Computed values

At the r²SCAN level, trigonal Ba<sub>3</sub>BiHf<sub>2</sub>O<sub>9</sub> (P-3m1, #164) shows a distance to the next valence band of its spin of 1.46 eV.
At the r²SCAN+rVV10 level, monoclinic K<sub>2</sub>NpI<sub>2</sub>Cl<sub>4</sub> (C2/m, #12) shows a distance to the next valence band of its spin of 0.00 eV.
At the r²SCAN+U level, tetragonal Rb<sub>2</sub>NaNiF<sub>6</sub> (I4/mmm, #139) shows a distance to the next valence band of its spin of 0.86 eV.
At the r²SCAN+U+rVV10 level, monoclinic NaLiCoCl<sub>4</sub> (C2, #5) shows a distance to the next valence band of its spin of 0.08 eV.
According to r²SCAN, monoclinic ordered K<sub>0.5</sub>Na<sub>0.5</sub>O<sub>2</sub> (P2/c, #13) has a distance to the next valence band of its spin of 0.00 eV.